{"formula": "OH-terminated α-cristobalite SiO2(101), 4.9 single SiOH/nm²", "case": "reaction O-Zr(C5H5)(NMe2)2* + O3 → O-Zr(NMe2)2(C5H5O3)* (oxidant's insertion; following O-H* + ZrCp(NMe2)3 → O-Zr(C5H5)(NMe2)2* + HNMe2; the grafted Zr is bonded to one O of the surface), 1.63 nm² cell", "xc": "rev-vdW-DF2//r²SCAN+rVV10", "remark": "not checked against measurements; an electron probably moves on adsorption; the surface has already gained unpaired spins", "pre-reaction adsorption energy, negative when bound [eV]": -0.70}
{"formula": "(2×1) Si(100) with one hydrogen atom chemisorbed on each atom of the surface dimers", "case": "etch step H2O2(g) → OH (on the site's neighbour Si) + OH (on the site's own Si), with the surface's Si-Si parted (the first reaction of H2O2 near the Si-O back bond of (*O)2(*SiH)SiH; O inserted in two of its back bonds), 1.18 nm² cell", "xc": "HSE06-D3(BJ)//r²SCAN+rVV10 with a ωB97M-V cluster correction", "remark": "not checked against measurements", "initial-state adsorption energy Ead (negative for binding) [eV]": -0.28, "E_rxn (product minus isolated reactants) [eV]": -6.11}